Calculations on interstitial vanadium diffusion in HfB2 [P6/mmm] with RPBE on r2SCAN geometries (remark: not checked against measurements; may not be converged with the cell's size) yield a dissolution energy of V at the rate-limiting saddle point (reference: bulk vanadium) of 12.07 eV. Calculations on Be(i) migration in Zr [P63/mmc] with PBEsol on r2SCAN geometries (remark: not checked against measurements) yield a dissolution energy of Be at the rate-limiting saddle point (reference: bulk beryllium) of 2.00 eV. With DFT (r2SCAN), we obtain for Be(i) migration in Nb [Im-3m] (remark: not checked against measurements) a dissolution energy of Be at the rate-limiting saddle point (reference: bulk beryllium) of 2.23 eV. Calculations on interstitial vanadium diffusion in TaN [P-62m] with optB86b-vdW on r2SCAN geometries (remark: not checked against measurements; may not be converged with the cell's size) yield a dissolution energy of V at the rate-limiting saddle point (reference: bulk vanadium) of 8.68 eV. Calculations on Mn(i) migration in Ta [P42/mnm] with RPBE on r2SCAN geometries (remark: not checked against measurements) yield a dissolution energy of Mn at the rate-limiting saddle point (reference: bulk manganese) of 2.94 eV. With DFT (r2SCAN), we obtain for In(i) migration in TiB2 [P6/mmm] (remark: not checked against measurements; may not be converged with the cell's size) a dissolution energy of In at the rate-limiting saddle point (reference: bulk indium) of 17.29 eV.